Computed values

NaAgPuBr6 in P-31c
functional: HSE
computed band gap E$_g$: 1.5 eV